A neutral Hf-on-Ti antisite in a sheet of Hf2TiSe6 (36-atom cell) was studied in PBEsol, where its work function Φ equals 5.2 eV.

a (110)-oriented Fe$_4$CoPd$_2$Ni surface (P4mm) (slab thickness = 7.5 Å) was studied in PBEsol, where its density of states within about 0.2 eV of the Fermi energy equals 0.980 states/eV per atom, its spin polarisation near the Fermi level equals -62.74 % and its maximum spin magnetic moment on a single atom equals 3.191 μB.

a (100)-oriented Ti$_2$Zn$_5$Si surface (Pbam) (slab thickness = 13.7 Å) was studied in PBEsol, where its density of states within about 0.2 eV of the Fermi energy equals 0.575 states/eV per atom.

Within EAM (force field), Mg$_4$AgCu (I422) (remark: doubtful: it relaxed to a cell whose proportions differ from the given one's by over 8%) is found to have a volume per atom of 21 Å³ per atom.

Hf$_3$N (P6$_3$22) was studied in r2SCAN, where its formation energy equals -1.1 eV atom⁻¹.

Within HSE06@PBE, Mg$_6$SiCTe$_2$ (Fm$\bar{3}$m) is found to have a theoretical VBM–CBM gap of 1.3 eV.

a (100)-oriented YbNi$_2$B$_2$C surface (I4/mmm) (slab thickness = 6.9 Å) was studied in r2SCAN (remark: doubtful), where its density of states within about 0.2 eV of the Fermi energy equals 0.789 states/eV per atom.

Within PBEsol, SiGeC2 (Cm) is found to have a volume per atom of 11 Å³ per atom.

Within PET-MAD-S 1.6 (machine-learned potential), PbSn$_5$Se$_5$S (Cm) is found to have an incompressibility of 30 GPa.

Within LDA, Mg$_3$Y$_3$Hg$_3$Tl$_2$In (Imm2) (remark: doubtful: it includes the strain energy of another functional's geometry) is found to have a mixing energy relative to MgYHgTl and MgYHgIn in the F$\bar{4}$3m structure of -0.101 meV/atom.

Within PBEsol, a (110)-oriented Cr$_3$Si$_4$ surface (I4/mmm) (slab thickness = 8.5 Å) is found to have a density of states within about 0.2 eV of the Fermi energy of 0.526 states/eV per atom.

blue gold (AuIn$_2$) was studied in PBEsol, where its density of states within about 0.4 eV of the Fermi energy equals 0.320 states/eV per atom.

Within HSE06, Ru$_\text{Co}$ (site 1 of 3) in Hf$_2$Co$_5$B$_4$ (Fmmm) (1 out of 15) is found to have a density of states within about 0.4 eV of the Fermi energy of 0.232 states/eV per atom.

Within r2SCAN, Fe$_\text{Cu}$ in stannite Cu$_2$CdSiTe$_4$ (I$\bar{4}$2m) (1 out of 8) is found to have a net μ$_{spin}$ per cell of 3.001 μB and a maximum spin magnetic moment on a single atom of 2.832 μB.

Within AM05, scheelite-type YVO$_4$ (remark: doubtful: it includes the strain energy of another functional's geometry) is found to have a formation energy of -3.1 eV atom⁻¹.

An isolated sheet of Sn$_5$S$_2$Se$_8$ (C2/m) (2 monolayers) was studied in PBEsol+D3, where its ionization energy equals 6.1 eV.

Within HISS, a (100)-oriented MgAg$_2$GeSe$_4$ surface (I$\bar{4}$) (slab thickness = 14.8 Å) is found to have an electron affinity χ of 5.0 eV.

Within r2SCAN, Zr$_2$SiGeO$_8$ (I$\bar{4}$m2) is found to have a volume per atom of 11 Å³ per atom.

Within PBEsol, AgCo$_4$MnTe$_8$ (F$\bar{4}$3m) is found to have a density of states within about 0.4 eV of the Fermi energy of 0.427 states/eV per atom, a spin polarisation near the Fermi level of -4.96 % and a maximum spin magnetic moment on a single atom of 3.501 μB.

V$_\text{Sb}^{0}$ (next to 1 Al and 3 In) in In$_3$AlAs$_2$Sb$_2$ (P1) (supercell size: 32 atoms) was studied in r²SCAN+D4, where its net μ$_{spin}$ per cell equals 1 μB and its maximum spin magnetic moment on a single atom equals 0.175 μB.

V substituting for Nb in Sr3Nb2O7 (I4/mmm) (1 in 4) was studied in r2SCAN, where its substitution energy E$_{sub}$ equals -0.9 eV.

Within HSE06, a (100)-oriented Ca$_4$YSe$_5$ surface (I4/m) (slab thickness = 9.2 Å) (remark: doubtful: it includes the strain energy of another functional's geometry) is found to have a γ$_{surf}$ of 0.7 J/m2.

Cs2Fe2TeI7 (P1) (far pair) was studied in r²SCANh (remark: not the ground state; doubtful: it includes the strain energy of another functional's geometry), where its defect pairing energy (negative when pairing is favourable) equals 0.205 eV.

Hg$_\text{Zn}$ in Ba$_3$Zn$_2$Sn$_2$ (C2/m) (1 out of 8) was studied in SG4 (remark: doubtful: it includes the strain energy of another functional's geometry), where its substitution energy E$_{sub}$ equals -0.7 eV.